Calculated properties

TiTe (P-6m2) was studied in RPA@r2SCAN, where its formation energy from the elements equals -0.74 eV per atom. CuPtSr2As2 (P-6m2, no. 187) was studied in WC, where its formation energy from the elements equals -0.92 eV per atom.